Calculated properties

When TlNaO in P4/nmm is calculated with MACE-MPA-0 (machine-learned potential) (remark: doubtful), the energy of formation is -0.76 eV per atom.
We ran PET-OMat-S (machine-learned potential) on In2GaP2Sb in Imm2 and found that its energy of formation is -0.21 eV per atom.
We ran DFT-r2SCAN on GeSi3O8 in Cmmm (remark: doubtful: it includes the strain energy of another functional's geometry) and found that its energy of formation is -2.63 eV per atom.
We ran LDA+SOC on tungsten tin telluride (WSnTe4) in P3m1 (remark: doubtful: it includes the strain energy of another functional's geometry) and found that its energy of formation is 0.17 eV per atom.
When AlSc2N3 in I4/mmm is calculated with PET-MAD-S 1.6 (machine-learned potential), the energy of formation is -1.87 eV per atom.
When CoCuGeSi in Pm is calculated with DFT-PBE (remark: doubtful: it includes the strain energy of another functional's geometry), the energy of formation is -0.15 eV per atom.
We ran PW91 on NbTa3O8 in Immm (remark: doubtful: it includes the strain energy of another functional's geometry) and found that its energy of formation is -2.62 eV per atom.
When Ge5Si2C3 in R3m is calculated with DFT-r2SCAN (remark: doubtful: it includes the strain energy of another functional's geometry), the energy of formation is 0.48 eV per atom.
We ran MS2 on aluminum titanium oxide (AlTiO3) in P3m1 (remark: doubtful: it includes the strain energy of another functional's geometry) and found that its energy of formation is -2.97 eV per atom.
We ran PET-OMAD-S+D3(BJ) (machine-learned potential) on AuAlCl4 in C2/m and found that its energy of formation is -0.96 eV per atom.
When Cd4HgSe2Te3 in Imm2 is calculated with PET-OMAD-S (machine-learned potential), the energy of formation is -0.39 eV per atom.
When AlB2N3 in Cmc21 is calculated with DFT-PBE (remark: doubtful: it includes the strain energy of another functional's geometry), the energy of formation is -1.24 eV per atom.
We ran DFT-r2SCAN on Ge8S2Se5Te in Pm (remark: doubtful: it includes the strain energy of another functional's geometry) and found that its energy of formation is -0.17 eV per atom.
When rutile HfO2 is calculated with DFT-PBE, the energy of formation is -3.46 eV per atom. Measurements on HfO2 (monoclinic, P21/c) find a formation enthalpy of -1113 kJ/mol (298 K).
We ran DFT-PBEsol on orthorhombic NiGe in Pnma and found that its energy of formation is -0.37 eV per atom.
We ran DFT-PBE on lutetium niobium oxide (LuNbO4) in P21 and found that its energy of formation is -3.07 eV per atom.